DFT results

HSE06 ΔSCF on r²SCAN+rVV10 geometries gives an I atom (bonded to Hf, and to 2 Zr of the surface) of intact adsorbed HfI4 on bare (-111) surface of monoclinic ZrO2 (surface coverage 0.75 nm⁻²) (remark: not checked against measurements) a core-level I 3d5/2 binding-energy shift (relative to I bonded to Hf in gaseous HfI4) of -1.82 eV.